Relaxed structures from a DFT study of the reaction O-WCl5* + NH3 → O-WCl4(NH2)* + HCl (co-reactant's ligand exchange; following O-H* + WCl6 → O-WCl5* + HCl; the grafted W is bonded to one O of the surface) on α-cristobalite SiO2(101) with 4.9 single silanols per nm²

They can include metastable forms, forms that only their symmetry keeps from distorting, and reference structures, such as a clean host or a free molecule. Many lattices were held, and may come from another functional. Learned potentials proposed many of the starting structures, and made any amorphous part.

A slab (5 Cl, 18 H, 1 N, 64 O, 32 Si and 1 W atoms), relaxed in r2SCAN+rVV10 with the first 40 atoms held:
121
Lattice="12.8567 0 0 -2.0524 12.6918 0 0 0 27.5" pbc="T T F"
H 7.08 2.814 6
H 3.353 5.987 6
H -0.375 9.16 6
H 8.755 12.333 6
H 1.73 0.184 6.474
H 10.859 3.357 6.474
H 7.132 6.53 6.474
H 3.405 9.703 6.474
O 5.86 1.102 7.332
O 2.133 4.275 7.332
O 11.262 7.448 7.332
O 7.535 10.621 7.332
Si 6.589 2.542 7.355
Si 2.862 5.715 7.355
Si -0.866 8.888 7.355
Si 8.264 12.061 7.355
Si 2.254 0.294 7.843
O 9.266 0.518 7.774
Si 11.383 3.467 7.843
O 5.539 3.691 7.774
Si 7.656 6.64 7.843
O 1.812 6.864 7.774
Si 3.929 9.813 7.843
O 10.942 10.037 7.774
O 0 2.816 7.898
O 9.129 5.989 7.898
O 5.402 9.162 7.898
O 1.675 12.335 7.898
Si 5.232 0.017 8.345
O 2.383 1.84 8.29
Si 1.505 3.19 8.345
O 11.512 5.013 8.29
Si 10.634 6.363 8.345
O 7.785 8.186 8.29
Si 6.907 9.536 8.345
O 4.058 11.358 8.29
O 7.806 2.577 8.414
O 4.078 5.75 8.414
O 0.351 8.923 8.414
O 9.48 12.096 8.414
Si 9.102 1.719 8.847
Si 10.775 11.241 8.847
O 10.411 2.668 8.868
Si 5.381 4.894 8.852
O 6.681 5.851 8.865
Si 1.649 8.062 8.852
O 2.949 9.023 8.869
O -0.768 12.186 8.87
O 5.252 0.619 9.85
O 1.552 3.818 9.83
O 10.658 7.011 9.822
O 6.965 10.171 9.823
O 8.856 1.139 10.331
O 1.447 7.469 10.343
O 10.538 10.689 10.344
O 5.219 4.317 10.352
O 5.508 8.507 11.237
Si 4.68 0.402 11.339
O 0.187 2.12 11.282
Si 0.935 3.558 11.296
O 9.332 5.286 11.271
Si 10.06 6.733 11.295
Si 6.332 9.901 11.276
O 1.835 11.675 11.384
O 5.321 11.114 11.616
O 3.666 1.594 11.719
O -0.105 4.736 11.652
O 9.013 7.903 11.675
Si 9.455 1.297 11.825
O 10.926 0.636 11.877
Si 5.768 4.524 11.864
Si 1.988 7.608 11.862
O -0.301 10.18 11.932
Si 11.077 10.845 11.857
O 3.474 7.009 12.011
O 7.233 3.879 12.057
O 9.62 2.849 12.245
Si 12.419 1.058 12.338
O 5.881 6.087 12.255
Si 5.001 7.434 12.345
O 2.095 9.184 12.262
Si 1.216 10.522 12.303
O -1.616 12.387 12.325
O 5.867 0.405 12.436
O 2.122 3.601 12.397
Si 8.778 4.231 12.375
O 11.258 6.77 12.375
O 7.489 9.885 12.398
O 8.465 0.523 12.842
Si 3.452 2.781 12.805
O 4.736 3.758 12.842
Si -0.325 5.867 12.805
Si 8.816 9.05 12.81
O 10.09 10.049 12.843
Si 5.139 12.22 12.778
O 0.99 6.827 12.858
O 12.459 1.678 13.84
O 5.222 8.03 13.84
O 8.917 4.842 13.868
O 1.238 11.047 13.878
H 12.064 2.551 13.959
H 4.987 8.949 14.027
H 9.806 5.049 14.189
O -0.699 5.188 14.211
O 4.946 11.39 14.159
O 3.15 2.211 14.292
O 8.688 8.439 14.298
H 7.908 7.909 14.489
H 3.773 1.62 14.734
H -0.012 4.692 14.792
H 4.418 11.773 14.872
H 1.554 3.157 15.242
Cl -0.536 9.165 15.263
N 0.979 3.835 15.742
Cl 2.723 9.327 15.748
W 0.961 10.813 15.686
Cl -0.645 12.423 15.729
Cl 2.556 12.546 16.1
H 1.617 4.455 16.23
H 0.467 3.321 16.452
Cl 0.726 10.512 17.953

A slab (4 Cl, 17 H, 1 N, 64 O, 32 Si and 1 W atoms), relaxed in r2SCAN+rVV10 with the first 40 atoms held:
119
Lattice="12.8567 0 0 -2.0524 12.6918 0 0 0 27.5" pbc="T T F"
H 7.08 2.814 6
H 3.353 5.987 6
H -0.375 9.16 6
H 8.755 12.333 6
H 1.73 0.184 6.474
H 10.859 3.357 6.474
H 7.132 6.53 6.474
H 3.405 9.703 6.474
O 5.86 1.102 7.332
O 2.133 4.275 7.332
O 11.262 7.448 7.332
O 7.535 10.621 7.332
Si 6.589 2.542 7.355
Si 2.862 5.715 7.355
Si -0.866 8.888 7.355
Si 8.264 12.061 7.355
Si 2.254 0.295 7.843
O 9.267 0.518 7.773
Si 11.383 3.467 7.843
O 5.539 3.691 7.773
Si 7.656 6.64 7.843
O 1.812 6.864 7.773
Si 3.929 9.813 7.843
O 10.941 10.037 7.773
O 0 2.816 7.898
O 9.129 5.989 7.898
O 5.402 9.162 7.898
O 1.675 12.335 7.898
Si 5.232 0.017 8.345
O 2.383 1.84 8.29
Si 1.505 3.19 8.345
O 11.512 5.013 8.29
Si 10.634 6.363 8.345
O 7.785 8.186 8.29
Si 6.907 9.536 8.345
O 4.058 11.358 8.29
O 7.806 2.577 8.414
O 4.078 5.75 8.414
O 0.351 8.923 8.414
O 9.481 12.096 8.414
Si 1.648 8.063 8.848
Si 10.776 11.239 8.849
Si 9.109 1.721 8.852
O 10.41 2.677 8.864
Si 5.379 4.892 8.855
O 6.68 5.849 8.864
O 2.95 9.022 8.87
O -0.769 12.185 8.869
O 5.238 0.633 9.841
O 1.537 3.837 9.818
O 10.678 7.016 9.818
O 6.924 10.163 9.832
O 1.432 7.469 10.335
O 10.537 10.67 10.341
O 8.936 1.148 10.351
O 5.202 4.315 10.355
O 0.179 2.106 11.241
O 9.244 5.322 11.203
Si 4.636 0.421 11.322
Si 0.901 3.556 11.27
Si 10.018 6.743 11.259
O 5.487 8.521 11.291
Si 6.29 9.93 11.295
O 1.8 11.685 11.345
O -0.162 4.723 11.615
O 8.989 7.933 11.61
O 5.297 11.151 11.645
O 3.612 1.611 11.686
Si 9.459 1.36 11.872
Si 5.71 4.526 11.882
Si 1.945 7.618 11.86
Si 11.062 10.829 11.861
O 3.422 7.009 12.041
O -0.316 10.17 11.963
O 10.932 0.736 12.08
O 7.185 3.91 12.101
O 9.582 2.926 12.251
O 5.828 6.094 12.255
O 2.073 9.191 12.256
Si 1.205 10.541 12.298
O -1.618 12.377 12.291
O 5.822 0.443 12.416
Si 12.478 1.083 12.377
O 2.076 3.631 12.374
Si 8.73 4.292 12.352
O 11.183 6.751 12.383
Si 4.942 7.438 12.37
O 7.466 9.927 12.402
O 8.418 0.596 12.839
Si 3.383 2.778 12.799
Si -0.376 5.86 12.753
O 0.916 6.836 12.827
Si 8.773 9.047 12.769
O 10.053 10.039 12.839
Si 5.101 12.282 12.789
O 4.677 3.748 12.852
O -0.185 1.781 13.834
O 8.941 4.999 13.808
O 4.987 8.07 13.869
O 1.309 11.095 13.852
O 2.985 2.167 14.242
H 9.838 4.943 14.17
O -0.737 5.158 14.176
O 8.456 8.331 14.189
H 5.847 8.352 14.205
O 4.902 11.517 14.199
H 0.67 1.644 14.268
H 8.718 7.407 14.292
H -0.357 4.289 14.351
H 3.283 9.599 14.59
H 3.584 1.604 14.753
H 4.385 11.964 14.888
Cl -0.423 9.19 15.304
N 2.742 9.684 15.451
W 1.176 10.794 15.667
Cl 4.636 0.035 16.04
Cl -0.549 12.313 16.069
H 3.215 9.211 16.211
Cl 1.362 10.206 17.874

A slab (4 Cl, 17 H, 1 N, 64 O, 32 Si and 1 W atoms), relaxed in r2SCAN+rVV10 with the first 40 atoms held:
119
Lattice="12.8567 0 0 -2.0524 12.6918 0 0 0 27.5" pbc="T T F"
H 7.08 2.814 6
H 3.353 5.987 6
H -0.375 9.16 6
H 8.755 12.333 6
H 1.73 0.184 6.474
H 10.859 3.357 6.474
H 7.132 6.53 6.474
H 3.405 9.703 6.474
O 5.86 1.102 7.332
O 2.133 4.275 7.332
O 11.262 7.448 7.332
O 7.535 10.621 7.332
Si 6.589 2.542 7.355
Si 2.862 5.715 7.355
Si -0.866 8.888 7.355
Si 8.264 12.061 7.355
Si 2.254 0.295 7.843
O 9.267 0.518 7.773
Si 11.383 3.467 7.843
O 5.539 3.691 7.773
Si 7.656 6.64 7.843
O 1.812 6.864 7.773
Si 3.929 9.813 7.843
O 10.941 10.037 7.773
O 0 2.816 7.898
O 9.129 5.989 7.898
O 5.402 9.162 7.898
O 1.675 12.335 7.898
Si 5.232 0.017 8.345
O 2.383 1.84 8.29
Si 1.505 3.19 8.345
O 11.512 5.013 8.29
Si 10.634 6.363 8.345
O 7.785 8.186 8.29
Si 6.907 9.536 8.345
O 4.058 11.358 8.29
O 7.806 2.577 8.414
O 4.078 5.75 8.414
O 0.351 8.923 8.414
O 9.481 12.096 8.414
Si 1.649 8.063 8.848
Si 10.776 11.24 8.841
Si 9.107 1.718 8.855
O 10.408 2.676 8.864
Si 5.377 4.892 8.856
O 6.681 5.847 8.866
O 2.951 9.021 8.869
O -0.77 12.187 8.869
O 5.256 0.642 9.837
O 1.548 3.846 9.816
O 10.651 7.004 9.827
O 6.951 10.16 9.831
O 1.439 7.465 10.336
O 10.53 10.659 10.326
O 8.936 1.135 10.353
O 5.179 4.33 10.359
O 0.132 2.146 11.206
Si 4.644 0.415 11.31
Si 0.896 3.571 11.26
O 9.245 5.337 11.279
Si 10.015 6.759 11.289
O 5.493 8.521 11.274
Si 6.314 9.918 11.289
O 1.799 11.691 11.309
O -0.136 4.762 11.615
O 5.314 11.139 11.624
O 3.623 1.61 11.667
O 9.004 7.963 11.654
Si 11.09 10.86 11.824
Si 9.445 1.346 11.88
Si 5.693 4.525 11.887
Si 1.968 7.649 11.853
O -0.302 10.182 11.933
O 3.438 7.027 12.039
O 10.925 0.732 12.098
O 7.162 3.888 12.071
O 9.557 2.912 12.249
O 2.092 9.221 12.225
O -1.593 12.418 12.209
Si 12.473 1.102 12.343
O 5.817 6.084 12.29
Si 1.215 10.566 12.297
O 5.819 0.419 12.418
O 2.057 3.601 12.382
Si 8.697 4.274 12.382
O 11.208 6.785 12.385
Si 4.966 7.451 12.378
O 7.476 9.917 12.414
Si -0.352 5.896 12.748
O 8.413 0.565 12.848
Si 3.378 2.76 12.789
O 0.929 6.891 12.841
Si 8.819 9.1 12.8
O 10.093 10.103 12.843
Si 5.095 12.251 12.78
O 4.658 3.744 12.857
O -0.153 1.786 13.803
O 1.305 11.135 13.83
O 8.817 4.908 13.869
O 5.185 8.05 13.869
H 4.982 8.979 14.045
H 0.752 1.746 14.149
O 2.978 2.114 14.223
H 9.703 5.043 14.226
O -0.681 5.225 14.193
O 4.88 11.436 14.167
O 8.759 8.481 14.291
H -0.332 4.344 14.371
H 8.035 7.884 14.507
H 3.566 1.495 14.679
H 4.259 11.794 14.817
H -0.079 8.241 14.945
H -1.371 9.313 14.912
N -0.378 9.198 15.094
Cl -1.046 11.918 15.537
Cl 2.427 8.99 15.554
W 0.831 10.626 15.583
Cl 2.336 12.452 16.096
Cl 0.68 10.428 17.872

A slab (4 Cl, 17 H, 1 N, 64 O, 32 Si and 1 W atoms), relaxed in r2SCAN+rVV10 with the first 40 atoms held:
119
Lattice="12.8567 0 0 -2.0524 12.6918 0 0 0 27.5" pbc="T T F"
H 7.08 2.814 6
H 3.353 5.987 6
H -0.375 9.16 6
H 8.755 12.333 6
H 1.73 0.184 6.474
H 10.859 3.357 6.474
H 7.132 6.53 6.474
H 3.405 9.703 6.474
O 5.86 1.102 7.332
O 2.133 4.275 7.332
O 11.262 7.448 7.332
O 7.535 10.621 7.332
Si 6.589 2.542 7.355
Si 2.862 5.715 7.355
Si -0.866 8.888 7.355
Si 8.264 12.061 7.355
Si 2.254 0.295 7.843
O 9.267 0.518 7.773
Si 11.383 3.467 7.843
O 5.539 3.691 7.773
Si 7.656 6.64 7.843
O 1.812 6.864 7.773
Si 3.929 9.813 7.843
O 10.941 10.037 7.773
O 0 2.816 7.898
O 9.129 5.989 7.898
O 5.402 9.162 7.898
O 1.675 12.335 7.898
Si 5.232 0.017 8.345
O 2.383 1.84 8.29
Si 1.505 3.19 8.345
O 11.512 5.013 8.29
Si 10.634 6.363 8.345
O 7.785 8.186 8.29
Si 6.907 9.536 8.345
O 4.058 11.358 8.29
O 7.806 2.577 8.414
O 4.078 5.75 8.414
O 0.351 8.923 8.414
O 9.481 12.096 8.414
Si 1.651 8.063 8.849
Si 10.774 11.241 8.839
Si 9.107 1.718 8.854
O 10.409 2.675 8.863
Si 5.379 4.893 8.854
O 6.681 5.848 8.865
O 2.949 9.025 8.869
O -0.768 12.183 8.87
O 5.245 0.619 9.849
O 1.549 3.84 9.819
O 10.655 7.009 9.825
O 6.954 10.169 9.824
O 8.931 1.132 10.348
O 1.457 7.467 10.34
O 10.514 10.666 10.324
O 5.19 4.32 10.353
O 0.173 2.123 11.225
Si 4.656 0.421 11.335
Si 0.916 3.562 11.272
O 9.28 5.328 11.28
Si 10.033 6.757 11.292
O 5.499 8.532 11.267
Si 6.321 9.928 11.284
O 1.79 11.704 11.379
O -0.13 4.742 11.627
O 5.323 11.151 11.616
O 3.648 1.624 11.692
O 9.009 7.948 11.663
Si 11.073 10.844 11.822
Si 9.465 1.339 11.867
Si 5.726 4.527 11.871
Si 1.986 7.633 11.86
O -0.322 10.137 11.905
O 7.192 3.881 12.049
O 3.465 7.035 12.049
O 10.942 0.71 12.053
O 9.591 2.903 12.237
O 2.087 9.212 12.24
O -1.583 12.39 12.239
Si 12.483 1.082 12.348
O 5.859 6.091 12.25
Si 1.187 10.535 12.286
O 5.837 0.415 12.436
O 2.087 3.614 12.383
Si 8.726 4.261 12.376
O 11.234 6.792 12.379
Si 4.999 7.449 12.371
O 7.492 9.928 12.397
O 8.436 0.57 12.846
Si 3.411 2.786 12.806
Si -0.339 5.884 12.757
O 0.953 6.863 12.837
Si 8.811 9.086 12.807
O 10.104 10.068 12.849
Si 5.122 12.251 12.786
O 4.692 3.768 12.856
O -0.188 1.767 13.811
O 8.834 4.883 13.867
O 5.258 8.025 13.863
O 1.139 11.046 13.857
H 4.962 8.916 14.092
H 0.664 1.625 14.249
H 9.716 5.028 14.229
O -0.695 5.211 14.192
H -0.714 9.317 14.193
O 4.939 11.422 14.163
O 3.036 2.17 14.254
O 8.7 8.47 14.294
H -0.332 4.338 14.38
H 7.904 7.97 14.506
H 3.645 1.62 14.763
H 4.384 11.771 14.876
N -0.392 9.467 15.147
Cl 2.764 9.342 15.674
W 0.935 10.767 15.667
H -0.939 8.92 15.802
Cl -0.599 12.486 15.919
Cl 2.543 12.498 16.163
Cl 0.517 10.11 17.817

A slab (4 Cl, 17 H, 1 N, 64 O, 32 Si and 1 W atoms), relaxed in r2SCAN+rVV10 with the first 40 atoms held:
119
Lattice="12.8567 0 0 -2.0524 12.6918 0 0 0 27.5" pbc="T T F"
H 7.08 2.814 6
H 3.353 5.987 6
H -0.375 9.16 6
H 8.755 12.333 6
H 1.73 0.184 6.474
H 10.859 3.357 6.474
H 7.132 6.53 6.474
H 3.405 9.703 6.474
O 5.86 1.102 7.332
O 2.133 4.275 7.332
O 11.262 7.448 7.332
O 7.535 10.621 7.332
Si 6.589 2.542 7.355
Si 2.862 5.715 7.355
Si -0.866 8.888 7.355
Si 8.264 12.061 7.355
Si 2.254 0.294 7.843
O 9.266 0.518 7.774
Si 11.383 3.467 7.843
O 5.539 3.691 7.774
Si 7.656 6.64 7.843
O 1.812 6.864 7.774
Si 3.929 9.813 7.843
O 10.942 10.037 7.774
O 0 2.816 7.898
O 9.129 5.989 7.898
O 5.402 9.162 7.898
O 1.675 12.335 7.898
Si 5.232 0.017 8.345
O 2.383 1.84 8.29
Si 1.505 3.19 8.345
O 11.512 5.013 8.29
Si 10.634 6.363 8.345
O 7.785 8.186 8.29
Si 6.907 9.536 8.345
O 4.058 11.358 8.29
O 7.806 2.577 8.414
O 4.078 5.75 8.414
O 0.351 8.923 8.414
O 9.48 12.096 8.414
Si 1.649 8.063 8.848
Si 10.776 11.239 8.849
Si 9.108 1.72 8.852
O 10.41 2.676 8.865
Si 5.38 4.892 8.855
O 6.68 5.85 8.865
O 2.951 9.022 8.871
O -0.77 12.186 8.869
O 5.24 0.634 9.841
O 1.536 3.832 9.822
O 10.678 7.017 9.818
O 6.925 10.167 9.83
O 8.927 1.145 10.349
O 1.436 7.47 10.336
O 10.538 10.668 10.34
O 5.206 4.315 10.355
O 9.257 5.316 11.207
Si 4.64 0.422 11.322
O 0.177 2.11 11.257
Si 0.907 3.556 11.278
Si 10.023 6.741 11.261
O 5.499 8.517 11.289
Si 6.294 9.929 11.294
O 1.801 11.687 11.344
O -0.151 4.729 11.624
O 8.99 7.927 11.616
O 5.296 11.144 11.648
O 3.617 1.612 11.688
Si 9.46 1.35 11.867
Si 5.719 4.523 11.88
Si 1.954 7.621 11.859
Si 11.066 10.826 11.859
O 3.431 7.011 12.039
O -0.311 10.166 11.959
O 10.932 0.72 12.058
O 7.194 3.907 12.098
O 9.589 2.915 12.248
O 5.837 6.091 12.255
O 2.082 9.195 12.254
Si 1.208 10.541 12.295
O -1.614 12.372 12.291
O 5.825 0.44 12.417
Si 12.472 1.074 12.378
O 2.085 3.63 12.379
Si 8.74 4.283 12.353
O 11.191 6.756 12.383
Si 4.953 7.436 12.369
O 7.474 9.931 12.398
O 8.422 0.589 12.838
Si 3.393 2.777 12.804
Si -0.367 5.869 12.757
O 0.926 6.843 12.83
Si 8.776 9.048 12.769
O 10.061 10.032 12.838
Si 5.103 12.277 12.79
O 4.687 3.747 12.851
O -0.213 1.758 13.843
O 8.95 4.983 13.811
O 4.997 8.068 13.867
O 1.31 11.094 13.851
O 3.01 2.17 14.25
H 9.848 4.931 14.17
O -0.734 5.18 14.185
H 5.86 8.341 14.206
O 8.447 8.34 14.192
O 4.904 11.515 14.202
H 0.599 1.549 14.327
H 8.727 7.424 14.311
H -0.316 4.335 14.393
H 3.285 9.604 14.59
H 3.615 1.609 14.757
H 4.39 11.965 14.891
Cl -0.424 9.194 15.303
N 2.742 9.688 15.45
W 1.177 10.797 15.665
Cl 4.64 0.031 16.048
Cl -0.548 12.323 16.065
H 3.218 9.219 16.212
Cl 1.353 10.208 17.874

A slab (4 Cl, 17 H, 1 N, 64 O, 32 Si and 1 W atoms), relaxed in r2SCAN+rVV10 with the first 40 atoms held:
119
Lattice="12.8567 0 0 -2.0524 12.6918 0 0 0 27.5" pbc="T T F"
H 7.08 2.814 6
H 3.353 5.987 6
H -0.375 9.16 6
H 8.755 12.333 6
H 1.73 0.184 6.474
H 10.859 3.357 6.474
H 7.132 6.53 6.474
H 3.405 9.703 6.474
O 5.86 1.102 7.332
O 2.133 4.275 7.332
O 11.262 7.448 7.332
O 7.535 10.621 7.332
Si 6.589 2.542 7.355
Si 2.862 5.715 7.355
Si -0.866 8.888 7.355
Si 8.264 12.061 7.355
Si 2.254 0.295 7.843
O 9.267 0.518 7.773
Si 11.383 3.467 7.843
O 5.539 3.691 7.773
Si 7.656 6.64 7.843
O 1.812 6.864 7.773
Si 3.929 9.813 7.843
O 10.941 10.037 7.773
O 0 2.816 7.898
O 9.129 5.989 7.898
O 5.402 9.162 7.898
O 1.675 12.335 7.898
Si 5.232 0.017 8.345
O 2.383 1.84 8.29
Si 1.505 3.19 8.345
O 11.512 5.013 8.29
Si 10.634 6.363 8.345
O 7.785 8.186 8.29
Si 6.907 9.536 8.345
O 4.058 11.358 8.29
O 7.806 2.577 8.414
O 4.078 5.75 8.414
O 0.351 8.923 8.414
O 9.481 12.096 8.414
Si 1.649 8.064 8.847
Si 10.776 11.239 8.849
Si 9.108 1.721 8.852
O 10.41 2.676 8.864
Si 5.38 4.892 8.854
O 6.68 5.85 8.865
O 2.951 9.022 8.871
O -0.769 12.185 8.869
O 5.239 0.631 9.842
O 1.536 3.833 9.821
O 10.681 7.017 9.817
O 6.927 10.162 9.832
O 8.927 1.148 10.35
O 1.431 7.47 10.335
O 10.54 10.669 10.341
O 5.203 4.317 10.354
O 9.259 5.31 11.199
Si 4.64 0.416 11.323
O 0.183 2.102 11.251
Si 0.907 3.551 11.276
Si 10.024 6.736 11.257
O 5.494 8.513 11.285
Si 6.295 9.922 11.295
O 1.801 11.681 11.345
O -0.155 4.72 11.624
O 8.987 7.919 11.609
O 5.299 11.14 11.65
O 3.617 1.605 11.69
Si 9.458 1.352 11.869
Si 5.716 4.524 11.881
Si 1.948 7.617 11.858
Si 11.063 10.823 11.862
O 3.425 7.005 12.033
O -0.314 10.165 11.964
O 10.931 0.723 12.06
O 7.192 3.909 12.096
O 9.585 2.916 12.256
Si 8.737 4.285 12.35
O 5.831 6.09 12.261
O 2.077 9.19 12.259
Si 1.206 10.538 12.298
O -1.619 12.369 12.297
O 5.826 0.433 12.417
Si 12.472 1.074 12.377
O 2.085 3.627 12.377
O 11.188 6.75 12.381
Si 4.944 7.435 12.367
O 7.469 9.914 12.405
O 8.423 0.586 12.838
Si 3.391 2.773 12.803
Si -0.371 5.86 12.756
O 0.922 6.836 12.828
Si 8.777 9.034 12.769
O 10.056 10.027 12.836
Si 5.105 12.272 12.792
O 4.686 3.743 12.85
O -0.211 1.766 13.838
O 8.944 4.998 13.803
O 4.98 8.073 13.863
O 1.312 11.094 13.853
O 3.005 2.169 14.25
H 9.839 4.943 14.17
O -0.737 5.17 14.183
O 8.473 8.314 14.191
H 5.835 8.367 14.2
O 4.907 11.512 14.204
H 0.61 1.575 14.314
H 8.701 7.38 14.273
H -0.338 4.313 14.378
H 3.279 9.591 14.593
H 3.609 1.606 14.757
H 4.387 11.958 14.89
Cl -0.424 9.205 15.319
N 2.744 9.688 15.456
W 1.183 10.804 15.669
Cl 4.651 0.04 16.036
Cl -0.538 12.333 16.065
H 3.22 9.22 16.218
Cl 1.365 10.23 17.881
